Simulation summary

trigonal HfPtS4 (P-3m1, trigonal), +2% (0001) biaxial strain, out-of-plane dimension fixed | SevenNet-0+D3(BJ) (machine-learned potential) | lowest Γ-point phonon frequency excluding acoustic modes (imaginary reported as negative) 32.67 1/cm
orthorhombic YInTe2 (Amm2, orthorhombic) | PBEsol | lowest Γ-point phonon frequency excluding acoustic modes (imaginary reported as negative) 41.64 1/cm
Ba3SrTa2O9 (P-3m1), +1.2% biaxial strain in the (10-10) plane | r2SCAN | lowest Γ-point phonon frequency excluding acoustic modes (imaginary reported as negative) -85.73 1/cm
Pb6CdTe7 (I4/mmm) | r2SCAN | lowest Γ-point phonon frequency excluding acoustic modes (imaginary reported as negative) -51.37 1/cm
monoclinic NbAsP (C2/m, monoclinic), shear strain of +1.2% between the [001] and [010] directions | SevenNet-0 (machine-learned potential) | lowest Γ-point phonon frequency excluding acoustic modes (imaginary reported as negative) 87.33 1/cm
GeSn4C (Cm) | r2SCAN | lowest Γ-point phonon frequency excluding acoustic modes (imaginary reported as negative) 39.71 1/cm
cubic Sc3MgO (Pm-3m, cubic) | LDA | lowest Γ-point phonon frequency excluding acoustic modes (imaginary reported as negative) 197.7 1/cm
tetragonal AgCuCdSiTe4 (I-4, tetragonal) | r2SCAN | lowest Γ-point phonon frequency excluding acoustic modes (imaginary reported as negative) 34.95 1/cm
CaRhPtO6 (P312) | r2SCAN | lowest Γ-point phonon frequency excluding acoustic modes (imaginary reported as negative) 144.4 1/cm
orthorhombic K2MgH3F (Immm, orthorhombic), under 3 GPa | r2SCAN | lowest Γ-point phonon frequency excluding acoustic modes (imaginary reported as negative) 123.1 1/cm | ⟨ε_∞⟩ 2.669 | directionally averaged long-wavelength refractive index 1.634
trigonal YHgO6I (P312, trigonal) | r2SCAN | lowest Γ-point phonon frequency excluding acoustic modes (imaginary reported as negative) -32.72 1/cm | ⟨ε_∞⟩ 4.040 | directionally averaged long-wavelength refractive index 2.010 | n_e − n_o -0.145
monoclinic Ba2SrCaSe4 (P2/m, monoclinic) | PBEsol | lowest Γ-point phonon frequency excluding acoustic modes (imaginary reported as negative) 57.75 1/cm | ⟨ε_∞⟩ 5.638 | average lattice thermal conductivity at 300 K 4.095 W/m-K | directionally averaged lattice thermal conductivity at 300 K without isotope scattering 4.164 W/m-K | directionally averaged long-wavelength refractive index 2.374